vitreous LaAlO3, reaction Al-O + H2O → Al-OH + H-O of one molecule with one Al-O bond, at a representative 1.73 Å Al–O bond, attacked Al coordinated by 4 O, leaving O by 2 Al and 2 La at 84°, 118° and 131° to the bond
functional: rev-vdW-DF2 on r2SCAN+rVV10 geometries
remark: barely checked against measurements; a learned potential made the glass; other bonds change too; probably about 0.2 eV too low, to judge by coupled cluster on molecules; the search is unsure in glasses with a metal; the attacked bond doesn't fully break
transition state energy ETS (referenced to the free gas and pristine glass): 1.19 eV

vitreous SrTiO3, reaction Ti-O + NH3 → Ti-NH2 + H-O of one molecule with one Ti-O bond, at a representative 1.78 Å Ti–O bond, attacked Ti coordinated by 4 O, leaving O by 1 Ti and 3 Sr at 99°, 108° and 133° to the bond
functional: rev-vdW-DF2 on r2SCAN+rVV10 geometries
remark: barely checked against measurements; a learned potential made the glass; other bonds change too; probably about 0.2 eV too low, to judge by coupled cluster on molecules; the search is unsure in glasses with a metal; the attacked bond doesn't fully break
transition state energy ETS (referenced to the free gas and pristine glass): 2.00 eV

vitreous GeSe, reaction Ge-Ge + H2 → Ge-H + H-Ge of one molecule with one Ge-Ge bond, lowest value found among bonds of this type
functional: PBE0-D3(BJ) on r2SCAN+rVV10 geometries
remark: barely checked against measurements; a learned potential made the glass; probably about 0.2 eV too low, to judge by coupled cluster on molecules
transition state energy ETS (referenced to the free gas and pristine glass): 0.55 eV

hydroxylated (101) surface of α-cristobalite SiO2, 4.9 OH nm⁻², all single silanols, reaction O-AlEt2* + O3 → O-AlEt(CH2CH2-OOOH)* (oxidant's insertion; following O-H* + AlEt3 → O-AlEt2* + C2H6; the grafted Al is bonded to one O and one OH of the surface), cell cross-section 1.63 nm² parallel to the surface
functional: ωB97M-V//r2SCAN+rVV10
remark: not checked against measurements; a higher saddle may lie on the way; a lower path may exist; a spin crossing wasn't calculated; one determinant describes ozone poorly
transition-state energy relative to the separated reactants: -0.17 eV
reverse barrier height with respect to an intermediate: 2.63 eV

amorphous CaMgSi2O6, reaction Si-O + NH3 → Si-NH2 + H-O of one molecule with one Si-O bond, at one 1.68 Å bond picked as typical, with the attacked Si bonded to 4 O, and the leaving O to 2 Si and 1 Ca at angles of 89° and 124° to the bond
functional: r2SCAN on r2SCAN+rVV10 geometries
remark: barely checked against measurements; a learned potential made the glass; other bonds change too; probably about 0.2 eV too low, to judge by coupled cluster on molecules; the search is unsure in glasses with a metal; the highest of 2 saddles; includes a lasting rearrangement of the glass
transition state energy ETS (referenced to the free gas and pristine glass): 2.31 eV

vitreous GeS2, reaction S-S + H2 → S-H + H-S of one molecule with one S-S bond, at one 2.06 Å bond picked for a low transition state, for a low product and as typical, with the attacked S bonded to 1 S and 1 Ge, and the leaving S to 1 S and 1 Ge at an angle of 101° to the bond
functional: r2SCAN on r2SCAN+rVV10 geometries
remark: barely checked against measurements; a learned potential made the glass; other bonds change too; probably about 0.2 eV too low, to judge by coupled cluster on molecules
transition state energy ETS (referenced to the free gas and pristine glass): 2.07 eV
reaction barrier measured from the molecule's most stable state beside the bond: 2.08 eV

amorphous SiBCN with 8% H (modelled as Si28B24N54C8H10), reaction Si-N + CH3OH → Si-OCH3 + H-N of one molecule with one Si-N bond, at one 1.78 Å bond picked as typical, with the attacked Si bonded to 4 N, and the leaving N to 3 Si at angles of 111° and 122° to the bond
functional: rev-vdW-DF2 on r2SCAN+rVV10 geometries
remark: barely checked against measurements; the glass is a bond-switching model; other bonds change too; this glass's gap and easiest reactions may be those of defects; probably about 0.2 eV too low, to judge by coupled cluster on molecules
transition state energy ETS (referenced to the free gas and pristine glass): 2.27 eV
reaction barrier measured from the molecule's most stable state beside the bond: 0.86 eV

silicon (amorphous, hydrogenated, 10 at.% H, cell formula H12Si108), reaction Si-H + H2S → Si-SH + H2 of one molecule with one Si-H bond, mean from a sample of 3 typical bonds
functional: r2SCAN+rVV10
remark: barely checked against measurements; a learned potential made the glass; some cells of the glass have a lower form; probably about 0.2 eV too low, to judge by coupled cluster on molecules
transition state energy ETS (referenced to the free gas and pristine glass): 1.85 eV

hydrogenated amorphous silicon-carbon alloy (a-SiC:H) with 42 at.% H (model composition Si40C44H60), reaction Si-CH3 + HBr → Si-Br + CH4 of one molecule with one Si-CH3 bond, at one 1.89 Å bond picked as typical, with the attacked Si bonded to 3 C and 1 Si, and the leaving C to 3 H and 1 Si at angles of 107°, 107° and 119° to the bond
functional: rev-vdW-DF2 on r2SCAN+rVV10 geometries
remark: barely checked against measurements; the glass is a bond-switching model; probably about 0.2 eV too low, to judge by coupled cluster on molecules; the highest of 2 saddles
transition state energy ETS (referenced to the free gas and pristine glass): 1.37 eV
reaction barrier measured from the molecule's most stable state beside the bond: 1.94 eV

vitreous HfSiO4, reaction Si-O + HCl → Si-Cl + H-O of one molecule with one Si-O bond, mean from a sample of 2 typical bonds
functional: r2SCAN+rVV10
remark: barely checked against measurements; a learned potential made the glass; probably about 0.2 eV too low, to judge by coupled cluster on molecules; the search is unsure in glasses with a metal; many such bonds gave no path; the molecule may have easier ways to react; at some sites the attacked bond doesn't fully break
transition state energy ETS (referenced to the free gas and pristine glass): 2.20 eV

amorphous Si3N4 with NH2 and NH surface densities of 4.3 and 4.3 nm⁻², etch step (*N)3SiF + HF(g) + HF(g) → (*N)2SiF2 + *NH + HF(g) (HF breaking the Si-N back bond, with a second HF as the proton's relay), site: Si, initial bonds: F 1.61 Å, N 1.74 Å, N 1.74 Å, N 1.75 Å, bond broken: 1.74 Å, cell area: 1.16 nm²
functional: r2SCAN+rVV10
remark: this method missed its lab check on barriers; a barrierless path may exist; a higher saddle may lie on the way; a lower path may exist; its edge-sharing tetrahedra may be unusually reactive; one patch of a glass that a learned potential made; one site of one small amorphous model; the surface is metastable, as it has a lower form
transition-state energy relative to the separated reactants: 0.37 eV
backward barrier from the surface-bound products: 2.05 eV